Compound, Symmetry, System, Method, Remark, Cleavage energy E_cl [J/m²]
Sb2Te3, R-3m, "two-dimensional structure, 1 layer", LDA, -, 0.36
Mn2SbPSe6, R3, "two-dimensional structure, 1 layer", rVV10, -, 0.41
CdCl2, R-3m, "two-dimensional structure, 2 layers", r2SCAN+D3(BJ), -, 0.20
Janus SnSSe, P3m1, "sheet, 2 layers", PBE+D3(BJ), -, 0.36
TaMoS4, Pmmn, "sheet, 1 layer", r2SCAN+rVV10, -, 0.38
Hf2ZrSe6, C2/m, "sheet, 2 layers", PBE+D3(BJ), -, 0.46
PbSe, Cmcm, "sheet, 3 layers", r2SCAN+rVV10, -, 0.50
ordered W0.5Mo0.5Te2, Pmn21, "two-dimensional structure, 4 layers", LDA, doubtful: it includes the strain energy of another functional's geometry, 0.15